COOH adsorbed on Si-terminated NiSi2(111); optB88-vdW//rev-vdW-DF2 (remark: the same calculation in rev-vdW-DF2 missed its lab check); E_f [H2O(g)/CH4(g)/H2(g) reference]: 1.57 eV
amorphous phase of In-Ga-Zn-O with 3:1:1 cation stoichiometry, Zn atom (bonded to 4 O; 3.37 Å from the defect) at an O vacancy holding one H (charge -1; as H on metal; the missing O was bonded to 3 In; nearest metals In at 1.8 Å, In at 1.9 Å, In at 2.1 Å, Ga at 3.5 Å and In at 3.7 Å); LAK on r2SCAN geometries (remark: such values missed their lab check; a learned potential made the glass; it may ionize in a larger cell; metals trap two of the electrons, and in HSE06 such forms are almost never as stable as charge +1); nuclear quadrupole coupling constant C_Q of ⁶⁷Zn: -12.4 MHz